| Crystal | Symmetry | Case | Method | Remark | Result |
|---|---|---|---|---|---|
| Na3TlO2 | Pnma | - | r2SCAN | - | average energy of the polar longitudinal-optic modes 48 meV |
| HfS5Sr2Zn | Cmc2_1, no. 36 | - | r2SCAN | without LO-TO splitting | highest-frequency Γ mode without LO–TO splitting 358 cm-1 |
| O4Se4TiY4 | C2/m, no. 12 | - | r2SCAN | has imaginary modes | ε_∞ 7.72; refractive index 2.78; birefringence δ 0.882; optical reflectivity at photon energies below E_g 0.222; electronic polarisability 41.0 Å³ per formula unit; highest polar longitudinal optical phonon frequency 640 cm-1 |
| calcite LuBO3 | R-3c | at 600 K | r2SCAN | - | phononic part of the thermal conductivity 4.4 W/m·K; k_L (no isotope scattering) 4.5 W/m·K; phonon thermal conductivity for a grain size of 100 nm 3.2 W/m·K; lattice thermal diffusivity 1.4 mm²/s; volumetric specific heat at constant volume 3.14 MJ/(m³ K); C_v-weighted anharmonic phonon linewidth as % of frequency 3.5 |
| Na2O3Ti | C2/c, no. 15 | electron carriers | HSE06+SOC | - | peak thermoelectric power factor per relaxation time at 300 K 9.3 ×10¹⁰ W/(m K² s); peak thermoelectric power factor per relaxation time at 600 K 16 ×10¹⁰ W/(m K² s); peak thermoelectric power factor per relaxation time at 900 K 18 ×10¹⁰ W/(m K² s) |
| BeCd3O4 | Pmn2_1, no. 31 | - | r2SCAN | - | static ε_r 10 |
| CuP3Sr2Zn2 | P6_3/mmc, no. 194 | - | HSE06+SOC | - | σ/τ (undoped, 600 K) 0.0033 ×10¹⁸ per Ω m s; σ/τ (undoped, 900 K) 0.087 ×10¹⁸ per Ω m s |
| Be3N2 | Ia-3, no. 206 | - | r2SCAN | - | Froehlich coupling parameter of the electron polaron 0.870; conduction-band polaron binding energy 114 meV; m*_pol (electron) 0.44 m0; hole–LO-phonon Fröhlich coupling α_h 1.52; E_b (hole polaron) 202 meV; hole polaron effective mass 1.6 m0 |
| trigonal FeO4P | - | - | r2SCAN+U | - | mean on-site force constant Φ_ii of Fe 361 N/m; mean on-site force constant Φ_ii of P 982 N/m; mean on-site force constant Φ_ii of O 356 N/m |
| CuS3SrY | Pnma, no. 62 | at T = 300 K | r2SCAN | - | κ_lat (a axis) 1.8 W/m·K; LTC along the b-axis 3.9 W/m·K; lattice thermal conductivity along the c axis 1.7 W/m·K |
| AgBiCr2O8 | I-4, no. 82 | electron carriers | HSE06+SOC | - | peak thermoelectric power factor per relaxation time at 300 K 16 ×10¹⁰ W/(m K² s); peak thermoelectric power factor per relaxation time at 600 K 31 ×10¹⁰ W/(m K² s); peak thermoelectric power factor per relaxation time at 900 K 37 ×10¹⁰ W/(m K² s) |
| BaCuLaS3 | Pnma, no. 62 | - | r2SCAN | - | average energy of the polar longitudinal-optic modes 31 meV |